compound & space group & system & functional & work function [eV] \\
\hline
Cu2Au5(107) surface & I4/mmm & - & r2SCAN & 5.06 \\
Pt3Si & Pnma & (010) surface & r2SCAN & 5.15 \\